Calculated properties

pristine rhodium (111) substrate, Cl atom (bonded to Si; one of 2 alike) of intact adsorbed Si2Cl6, 1.01 nm⁻² coverage / r2SCAN on r2SCAN+rVV10 geometries (remark: at best metastable, as a reacted form is lower) / Cl Bader charge (ground state) -0.72 e
added chlorine atom in amorphous Ti37Al27C36, in one cell, at the most stable site, with nearby atoms Ti 2.41, Al 2.43, Ti 2.56, Ti 2.67, Ti 3.06 Å away / r²SCAN (remark: a learned potential made the glass) / Bader charge on Cl -0.96 e / approximate partial volume of Cl 12.5 Å³ / maximum host-atom displacement d_max (found for aluminum) 1.46 angstrom